DFT results

Task: estimate the DD-RSH-CAM result for a substitutional manganese impurity at the germanium site in rhombohedral germanium monotelluride.
Answer: distance from the Mn atom to its nearest neighbour, Te (charge 0) 2.90 Å and displacement of the Mn atom from the lattice site (charge 0) 0.14 Å